Task: estimate the PBEsol on HSE06 geometries result for a copper atom occupying an indium lattice site (Cu_In) in c-In2O3 (charge -1, spin 1/2, on the In site with 6 O at a mean 2.19 Å, about C2 symmetry, nucleus: In with 6 O at 2.11 to 2.22 Å, 3.4 Å from the atom with the most spin, mean of 2 alike).
Answer: e²Qq/h of ¹¹⁵In 140 MHz and net unpaired spin inside the atomic Voronoi polyhedron -0.001 electrons

Q: What does HSE06 give for Si on Ga's site next to interstitial F in InGaZnO4 (P2/m) (Ga and Zn ordered in rows, charge +1, spin 1/2, about C1 symmetry, nucleus: In with 6 O at 2.15 to 2.25 Å, 4.93 Å from the atom with the most spin) (remark: a lower, rearranged state exists)?
A: The e²Qq/h of ¹¹⁵In is 194 MHz, the EFG asymmetry parameter η is 0.50, the net unpaired spin inside the atomic Voronoi polyhedron is -0.001 electrons and the net p-electron spin within the atom's projector augmented-wave sphere is -0.001 electrons.